(001) rock-salt magnesium monoxide surface, 6.3 Å film / PW91 / electron affinity 1.82 eV; vs observed: MgO (Fm-3m): electron affinity = 1 eV